According to optB86b-vdW on r2SCAN geometries, bismuth impurity atoms dissolved in ditantalum nitride (No. 162) (element-rich limits at μ$_{i}$ = μ$_{i}$(pure element) or where a vacancy formation energy reaches zero, other compounds neglected) (remark: the same calculation in r2SCAN missed its lab check; this route is in doubt) has an equilibrium E$_{a}$ for Ta-vacancy-assisted diffusion from the ground-state site, Ta-rich of 5.39 eV and an equilibrium activation energy Q for diffusion via Ta vacancies in the N-rich limit, measured from its lowest-energy site of 3.84 eV.
At the RPBE on r2SCAN geometries level, gallium impurity atoms dissolved in tantalum nitride (No. 189) (element-rich limits at μ$_{i}$ = μ$_{i}$(pure element) or where a vacancy formation energy reaches zero, other compounds neglected) (remark: the same calculation in r2SCAN missed its lab check; may not be converged with the cell's size; this route is in doubt) shows an equilibrium E$_{a}$ for Ta-vacancy-assisted diffusion from the ground-state site, Ta-rich of 6.47 eV and an equilibrium activation energy Q for diffusion via Ta vacancies in the N-rich limit, measured from its lowest-energy site of 4.50 eV.